We ran r2SCAN meta-GGA on NbHf3C2N2 (P-6m2, no. 187) (on the lattice of Hf3ZrC2N2) and found that its resistivity ρ at 300 K is 38 μΩ-cm.

We ran PET-OMat-S (machine-learned potential) on AlBN2 (Pmn21, no. 31) and found that its mean phonon thermal conductivity κ_ph at a temperature of 300 K is 52.91 W/m-K and its mean κ_lat of the monoisotopic crystal at T = 300 K is 53.87 W/m-K.

We ran HSE06 hybrid DFT on CdZnGe2Bi4 (I-4, no. 82) and found that its mean atomic volume is 33 Å3/atom.

When V2HfSnS8 (P2/m, no. 10) is calculated with BEEF-vdW (remark: doubtful: it includes the strain energy of another functional's geometry), the E_form is -0.9 eV per atom.

When FeNi6Sb (Cmmm, no. 65) is calculated with r2SCAN meta-GGA, the lowest zone-center optical phonon frequency (negative if imaginary) is 109.0 cm-1.

When BaIrF6 (R-3m) is calculated with r2SCAN meta-GGA (remark: doubtful: the cells may be in different spin or electronic states, so their differences needn't come from the stated change), the highest spin moment of any atom is 0.573 μB.

We ran r2SCAN meta-GGA on SnPt2Mg (I4/mmm, no. 139) and found that its lowest zone-center optical phonon frequency (negative if imaginary) is 64.75 cm-1.

When Co2MnVTa2 (C2/m, no. 12) is calculated with r2SCAN meta-GGA (remark: doubtful; without LO-TO splitting), the top zone-centre optical mode is 364 cm-1.

When Co3KCs2Se6 (C2/m, no. 12) (-1.2% biaxial strain in the (100) plane) is calculated with DFT (PBEsol), the lowest zone-center optical phonon frequency (negative if imaginary) is 52.28 cm-1.

When Ga2Al2SrBaO8 (P-3, no. 147) (+1% biaxial strain in the (0001) plane, other dimensions held) is calculated with DFT (PBEsol), the lowest zone-center optical phonon frequency (negative if imaginary) is 42.62 cm-1, the ε_∞ (isotropic average) is 3.315, the n_avg (long-wavelength limit, mean over directions) is 1.821 and the birefringence (n_e − n_o) is -0.056.

When In4AgNi (P4/mmm, no. 123) (at 6 GPa) is calculated with BLYP, the near-Fermi-level density of states (DOS, window half-width ≈ 0.2 eV) is 0.425 states/eV per atom.

When AcBr2I (Cmcm, no. 63) (+1% uniaxial strain along [010]) is calculated with DFT (PBEsol), the mean atomic volume is 33 Å3/atom.